Simulation summary

| compound | symmetry | system | functional | remark | energy of formation [eV] |
|---|---|---|---|---|---|
| Pt₅S₄Se₆ | P3m1 | neutral Se_Pt defect (site 2 of 5), vs. pure elements, 60 atoms/cell | r²SCAN+rVV10 | - | 2.10 |
| GaIn₄As₃Sb₂ | Cm | neutral Va_Sb defect (next to 1 Ga and 3 In), vs. pure elements, 30 atoms/cell | HSE | doubtful: it includes the strain energy of another functional's geometry | 2.12 |
| Pb₆S₄SeTe | Cm | neutral Va_Pb defect (next to 3 S and 2 Te), vs. pure elements, 36 atoms/cell | rVV10 | - | 2.08 |
| ThCr2Si2-type Co₂SrSi₂ | - | neutral Si_Co defect, vs. pure elements, 25 atoms/cell | r²SCAN | - | 1.37 |
| RhLa₈Ge₅ | I4̄ | neutral Rh_La defect (9-fold site), vs. pure elements, 28 atoms/cell | r²SCAN+SOC | doubtful: it includes the strain energy of another functional's geometry | 1.74 |
| Al₈Rh₂Ti | Immm | neutral Va_Al defect (next to 8 Al, 2 Rh and 2 Ti), vs. pure elements, 33 atoms/cell | PET-MAD-S 1.6 (machine-learned potential) | - | 1.44 |
| Ti4InSbN2 | P-6m2 | neutral In vacancy, 32-atom cell, from the pure elements | PET-OMAD-S (machine-learned potential) | - | 2.08 |
| IrRu₇Si₈ | Fmmm | neutral Va_Si defect (next to 2 Ir and 6 Ru), vs. pure elements, 32 atoms/cell | GGA-PBEsol | - | 0.34 |
| YLa₃Sb₄ | Cmmm | neutral Va_Y defect, vs. pure elements, 32 atoms/cell | WC | doubtful: it includes the strain energy of another functional's geometry | 5.41 |
| HgSn₃Pb₂S₆ | P1 | neutral Hg_Pb defect (site 2 of 2), vs. pure elements, 36 atoms/cell | PET-OMAD-S (machine-learned potential) | - | 0.79 |
| Ga₃Sc₁₀Sb₃ | P6̄2m | neutral Va_Sb defect, vs. pure elements, 32 atoms/cell | r²SCAN | - | 3.94 |
| Ti₂HfBa₃O₉ | P3̄m1 | neutral Va_Ba defect (site 2 of 2), vs. pure elements, 30 atoms/cell | DFT-LDA | doubtful: it includes the strain energy of another functional's geometry | 9.54 |
| PtRhYSi₂ | I4̄m2 | neutral Rh_Pt defect, vs. pure elements, 25 atoms/cell | BEEF-vdW | doubtful: it includes the strain energy of another functional's geometry | -0.29 |
| GaAu₂Ba₅ | I4/mcm | neutral Au_Ga defect, vs. pure elements, 32 atoms/cell | SevenNet-l3i5 (machine-learned potential) | - | -0.49 |
| Bi₂Mg₂KRb | P4mm | neutral Va_Rb defect, vs. pure elements, 24 atoms/cell | DFT-LDA | doubtful: it includes the strain energy of another functional's geometry | 1.99 |
| MoCu3Se4 | P-43m | neutral Cu-on-Se antisite, 32-atom cell, from the pure elements | vdW-DF-cx | doubtful: it includes the strain energy of another functional's geometry | 3.05 |
| AlIn₃As₄ | Cm | neutral Va_In defect (site 2 of 6), vs. pure elements, 48 atoms/cell | r²SCAN+D3(BJ) | doubtful: it includes the strain energy of another functional's geometry | 4.02 |
| Cd3Hg3Zn2Se8 | Cmm2 | neutral Se vacancy (next to 3 Hg and 1 Zn), 32-atom cell, from the pure elements | r²SCAN+D3(BJ) | doubtful: it includes the strain energy of another functional's geometry | 1.99 |
| HfPdSn | P63mc | neutral Sn-on-Hf antisite, 36-atom cell, from the pure elements | r²SCAN | - | 2.38 |
| Na2Li2HfO4 | C2/m | neutral Li vacancy, 27-atom cell, from the pure elements | SevenNet-l3i5+D3(BJ) (machine-learned potential) | - | 4.14 |
| MgScPt | Pnma | neutral Pt vacancy, 24-atom cell, from the pure elements | LAK | doubtful: it includes the strain energy of another functional's geometry | 3.31 |
| AgEuP | P6₃/mmc | neutral Nᵢ defect, vs. pure elements, 24 atoms/cell | GGA-PBEsol | - | 0.00 |
| Hf₃ScTe₈ | C2/m | neutral Scᵢ defect, vs. pure elements, 24 atoms/cell | rVV10 | - | -2.18 |
| Ga₃InS₄ | R3m | neutral In_S defect (site 2 of 4), vs. pure elements, 32 atoms/cell | r²SCAN+D3(BJ) | doubtful | 3.36 |